DFT-LDA predicts that GeSi2VW2 [Cmmm, no. 65] (on the lattice of Ti2VSi2Ge) has a theoretical bandgap of 0.00 eV.